First-principles data

Compound & Symmetry & System & Functional & Remark & Result \\
\hline
bare InP(110) surface & - & surface In atom (bonded to 3 P, and to F of the adsorbate; 0.4 Å below the adsorbate-free surface's top heavy atom; one of 2 alike) beside reacted SF6 (split into F3S (with no bond to the surface), 2 × F (on In) and F (on P)), coverage 0.68 per nm² & r2SCAN ΔSCF on r2SCAN+rVV10 geometries & its lab check passed, but had no case like this; its calibration, in a metal, may not carry over; other products may be lower & In 3d5/2 BE (vs. E$_{vac}$ of the adsorbate-free surface, one-point calibration to experiment) 449.41 eV \\
monoclinic hafnium oxide & P2$_{1}$/c & (Ta$_{\mathrm{Hf}}$–N$_{\mathrm{i}}$) defect complex, charge -3, spin 1/2, about C1 symmetry, nucleus: Hf with 7 O at 2.04 to 2.65 Å and 1 N at 2.14 Å, 3.02 Å from the atom with the most spin & HSE06 & - & ∫(ρ↑ − ρ↓) dV over the atom's Voronoi cell 0.037 electrons; integrated d spin density inside the atomic PAW sphere 0.032 electrons \\
short-circuited Co(0001)/wurtzite Al$_{0.67}$Sc$_{0.33}$N(0001)/Co(0001) capacitor & - & 8 cation planes thick, ordered alloy with zigzag chains of the rarer cation, hcp Co strained to fit the film, abrupt single-domain model, planes counted from the interface that the polarization points away from & r2SCAN+rVV10 & not checked against measurements; an electrode reconstructed & out-of-plane component of the cation–anion relative polar displacement for cation layer 7 0.50 Å; out-of-plane component of the cation–anion relative polar displacement for cation layer 8 0.55 Å \\
amorphous Ga-Zn-O with Ga:Zn = 1:1 & - & O atom (bonded to 1 Ga and 3 Zn at 1.88 to 2.12 Å), defect-free, quenched sample 7 & r2SCAN with semicore states & such values missed their lab check; a learned potential made the glass & nuclear quadrupole coupling constant C_Q of ¹⁷O 1.67 MHz \\